Simulation summary

WO3 (tungstia) [P2_12_12_1, orthorhombic], (100) surface by r2SCAN (remark: perhaps lowered by a distortion) → surface energy 0.65 J/m2
ReRb3O5 [P2_12_12_1, orthorhombic], (101) surface by r2SCAN → surface energy 0.23 J/m2
SnGeSi2 [I212121], (011) surface by r2SCAN → surface energy 1.16 J/m2
MoTa2O6 [P4_2/mnm, tetragonal], (210) surface by r2SCAN (remark: may be polar) → surface energy 1.52 J/m2
BaSr3In6Ga2Ge15 [R3], (3-1-21) surface by r2SCAN (remark: may be polar) → surface energy 0.70 J/m2
AgCuHgSnTe4 [I-4], (102) surface by r²SCAN+rVV10 → surface energy 0.42 J/m2
CaV4O11 [C2/m], (100) surface by r2SCAN → surface energy 0.28 J/m2
Sn4SiTe5 [P1, triclinic], (112) surface by r²SCAN+rVV10 → surface energy 0.36 J/m2
Ga6Ca5O14 [Cmc2_1, orthorhombic], (221) surface by r2SCAN → surface energy 1.22 J/m2
Sn3As3P [I2_13, cubic], (110) surface by r²SCAN+rVV10 (remark: perhaps lowered by a distortion) → surface energy 0.83 J/m2
Bi2Ti2O7 [Ima2], (121) surface by r2SCAN → surface energy 0.74 J/m2
ScLiCs2F6 [Fm-3m, cubic], (111) surface by r2SCAN → surface energy 0.20 J/m2
ZnMg2N2 [P6_3/mmc, hexagonal], (10-10) surface by r2SCAN → surface energy 1.39 J/m2
Os3Re [P6_3/mmc, hexagonal], (0001) surface by r2SCAN → surface energy 3.20 J/m2
AlCdSiAs3 [P3_1, trigonal], (10-10) surface by r2SCAN (remark: may be polar) → surface energy 0.73 J/m2
NiAs-type titanium(II) selenide, (21-30) surface by r²SCAN+D4 → surface energy 1.11 J/m2
UPbK2O6 [Fm-3m, cubic], (110) surface by r2SCAN → surface energy 0.93 J/m2
Tc2MoSi [P4/mmm, tetragonal], (103) surface by PBEsol → surface energy 2.57 J/m2
Li2Cd3SiTe6 [P1], (010) surface by r2SCAN (remark: perhaps lowered by a distortion) → surface energy 0.26 J/m2
Pd16Se7 [I-43m, cubic], (111) surface by r2SCAN → surface energy 0.85 J/m2
Sn2TeSe [Pmc2_1, orthorhombic], (001) surface by r²SCAN+rVV10 → surface energy 0.27 J/m2
AlCoSi [Aea2, orthorhombic], (122) surface, spin polarisation off by r2SCAN → surface energy 1.95 J/m2
Sn2Ge [P4_2/ncm, tetragonal], (210) surface by r2SCAN → surface energy 0.79 J/m2
MnBa8Ge [P4/nmm, tetragonal], (001) surface by r2SCAN → surface energy 0.22 J/m2